{"formula": "pristine W(110)", "case": "I atom (bonded to 3 W of the surface) of reacted TiI4 (split into I3Ti (on W) and I (on W)), adsorbate coverage of 0.88 per nm²", "xc": "r2SCAN+rVV10", "remark": "other products may be lower", "shortest adsorbate–surface I–W distance [Å]": 2.80, "maximum I–W bond distance to the substrate [Å]": 2.93, "height h above the top non-H atom of the adsorbate-free slab [Å]": 2.4}